Calculated properties

| Formula | Symmetry | Functional | Elastic constant C44 [GPa] | Poisson's ratio (Hill average) | Longitudinal speed of sound in a polycrystal [km/s] | Transverse speed of sound in a polycrystal [km/s] | Elastic Debye temperature [K] |
|---|---|---|---|---|---|---|---|
| tetragonal zirconium vanadium carbide ZrVC$_2$ | P4/mmm | PET-OMAD-S (machine-learned potential) | 131.8 | 0.240 | 8.534 | 4.989 | 744.5 |